DFT results

When P on Si's site next to a vacancy of N in β-Si3N4 (space group P63/m) (charge 0, on the N site with 3 Si at 1.73 to 1.74 Å) is calculated with r2SCAN (remark: such values missed their lab check), the defect-induced change in the 1s binding energy of one nitrogen atom 3.7 Å from the center of the defect (initial-state model, relative to the perfect crystal) is -0.27 eV and the defect-induced change in the 1s binding energy of one nitrogen atom 3.8 Å from the center of the defect (initial-state model, relative to the perfect crystal) is -0.41 eV.
We ran r2SCAN on a missing nitrogen atom neighboring a sulfur dopant on a nitrogen site in wurtzite aluminum nitride (space group P63mc) (charge state 0) (remark: such values missed their lab check) and found that its initial-state N 1s BE shift vs. pristine bulk (one atom at 2.7 Å from the defect center, lower-valued of 2 distinct environments there) is -0.19 eV, its N 1s BE(defective) − BE(pristine), initial state only, single atom, higher-valued of 2 kinds of site at 2.7 Å from the defect centre is 0.03 eV, its defect-induced change in the 1s binding energy of one nitrogen atom 2.8 Å from the center of the defect (initial-state model, relative to the perfect crystal) is -0.18 eV, its defect-induced change in the 1s binding energy of one nitrogen atom 3.3 Å from the center of the defect (initial-state model, relative to the perfect crystal) is 0.19 eV, its defect-induced change in the 1s binding energy of one nitrogen atom 3.6 Å from the center of the defect (initial-state model, relative to the perfect crystal) is -0.31 eV and its defect-induced change in the 1s binding energy of one nitrogen atom 4.0 Å from the center of the defect (initial-state model, relative to the perfect crystal) is 0.01 eV.
When As on N's site next to As on N's site in wurtzite GaN (space group P63mc) (charge +2) is calculated with r2SCAN (remark: such values missed their lab check), the N 1s core-electron binding energy shift ΔCEBE referenced to defect-free bulk (initial-state model, mean of 2 atoms at a distance of 2.9 Å from the defect centre) is 0.55 eV, the defect-induced change in the 1s binding energy of one nitrogen atom 3.1 Å from the center of the defect (initial-state model, relative to the perfect crystal) is 0.89 eV, the defect-induced change in the 1s binding energy of one nitrogen atom 3.5 Å from the center of the defect (initial-state model, relative to the perfect crystal) is 0.60 eV, the defect-induced change in the 1s binding energy of one nitrogen atom 3.6 Å from the center of the defect (initial-state model, relative to the perfect crystal) is 0.60 eV, the N 1s core-electron binding energy shift ΔCEBE referenced to defect-free bulk (initial-state model, mean of 2 atoms at a distance of 3.7 Å from the defect centre) is 0.71 eV and the N 1s core-electron binding energy shift ΔCEBE referenced to defect-free bulk (initial-state model, mean of 2 atoms at a distance of 4.7 Å from the defect centre) is 0.95 eV.
We ran r2SCAN on F on O's site next to a vacancy of O in Si2N2O (space group Cmc21) (charge -1) (remark: such values missed their lab check) and found that its defect-induced change in the 1s binding energy of one nitrogen atom 3.1 Å from the center of the defect (initial-state model, relative to the perfect crystal) is -0.46 eV, its defect-induced change in the 1s binding energy of one nitrogen atom 4.3 Å from the center of the defect (initial-state model, relative to the perfect crystal) is -0.39 eV, its defect-induced change in the 1s binding energy of one nitrogen atom 4.4 Å from the center of the defect (initial-state model, relative to the perfect crystal) is -0.65 eV, its defect-induced change in the 1s binding energy of one nitrogen atom 4.5 Å from the center of the defect (initial-state model, relative to the perfect crystal) is -0.34 eV and its defect-induced change in the 1s binding energy of one oxygen atom 4.7 Å from the center of the defect (initial-state model, relative to the perfect crystal) is -0.68 eV.